First-principles data

We ran r²SCAN on Dion–Jacobson layered perovskite RbSr2Ta3O10 and found that its number of electrons in occupied 4p states per Rb atom is 6.0, its occupied Rb 4p band center relative to the valence band maximum is -8.64 eV, its number of electrons in occupied 5d states per Ta atom is 2.4, its occupied Ta 5d band center relative to the valence band maximum is -3.43 eV, its number of electrons in occupied 2p states per O atom is 5.0 and its occupied O 2p band center relative to the valence band maximum is -2.08 eV.
When Sr2InPuO6 (strontium indium plutonium oxide) [P21/c] is calculated with r²SCAN, the total magnetic moment per atom is 0.30 Bohr magnetons per atom.
We ran r²SCAN on V5Rh6Si (vanadium rhodium silicide) [Immm] and found that its formation energy per atom is -0.57 eV per atom.
When Rb2TiSeS2 [Cmcm] is calculated with r2SCAN+rVV10 shifted to the HSE06 gap, the n (E ∥ a, λ = 589 nm) is 2.30, the refractive index at 589 nm for light polarized along b is 2.50 and the refractive index along the c axis at 589 nm is 3.57.